Compound  Space group  System  Theory  N(E) within ~0.4 eV of E_F [states/eV per atom]
Rh3Bi2S2  R-3m  -  PBEsol  0.503
TiCoNi2Al4  P4/mmm  neutral H interstitial, 32-atom cell  MS0  0.504